DFT results

compound; case; theory; average bond distance between Cr and the ligand's phenolic O [angstrom]; average Cr–OH bond length [angstrom]; average Cr–O distance to the coordinated water molecules [angstrom]; no. of H-bonds donated to outer H₂O; number of hydrogen bonds accepted from outer-sphere water molecules
aqueous [Cr(C6H4O2)(OH)(H2O)3] complex; "octahedral, quartet, ligand bound by 2 phenolic O; ligand, in any protonation state: catecholate"; B3LYP-D4/C-PCM with 12 explicit outer waters; 1.963; 1.926; 2.072; 7; 7